Simulation summary

Zr$_5$Si$_2$C$_3$ (R$\bar{3}$m, rhombohedral) | DFT (PBEsol) | volume per atom: 15.2 A^3/atom
PdCo6 (C2/m) | PET-OMat-S (machine-learned potential) | volume per atom: 11.6 A^3/atom
MoWCoNi2Si4 (C2), at 12 GPa | PET-MAD-S 1.6 (machine-learned potential) | volume per atom: 13.2 A^3/atom
AlSiO$_3$ (P$\bar{3}$1m, trigonal), ε_[1$\bar{1}$00] = +1%, uniaxial | r2SCAN meta-GGA | volume per atom: 10.8 A^3/atom
Cd2Cu4Ge2SeSTe6 (Cm), biaxially strained by -1.5% in the (001) plane | DFT (PBEsol) | volume per atom: 25.6 A^3/atom
CaCd5As4 (P-3m1) | BLYP | volume per atom: 25.6 A^3/atom
BaRhIrSn$_2$ (I$\bar{4}$m2, tetragonal), (100) in-plane biaxial strain of -1.2% | HSE06 hybrid DFT | volume per atom: 23.5 A^3/atom
Ca4BiS2Cl (I4/mmm) | DFT (PBEsol) | volume per atom: 25.7 A^3/atom
TaNb5P6 (Amm2), -2% biaxial strain in the (100) plane | DFT-LDA | volume per atom: 15.0 A^3/atom
Fe$_3$PtPd$_4$ (Pmmm, orthorhombic) | DFT (PBEsol) | volume per atom: 13.7 A^3/atom
calcium metavanadate (CaV$_2$O$_6$) (C2/m, monoclinic), (001) in-plane biaxial strain of +1.2% | SevenNet-0 (machine-learned potential) (remark: doubtful: it relaxed to a cell whose proportions differ from the given one's by over 8%) | volume per atom: 16.2 A^3/atom
Ag$_{12}$CuIn$_3$ (P4/mmm, tetragonal), ε_[110] = +1.2%, uniaxial | DFT (PBEsol) | volume per atom: 17.2 A^3/atom